Computed values

formula; system; functional; remark; isotropic hyperfine coupling A_iso of the ⁷³Ge nucleus [MHz]; anisotropic ⁷³Ge hyperfine coupling constant b (A∥ = a + 2b) [MHz]
alpha-Ge; Sb–vacancy pair, at the measured lattice, charge -2, spin 1/2, about Cs symmetry, nucleus: Ge with 4 Ge at 2.46 to 2.53 Å, 2.53 Å from the atom with the most spin, mean of 2 alike; r2SCAN on HSE06 geometries; "probably depends on the cell's size; the isotropic part lacks core polarization"; -21.7; -3.18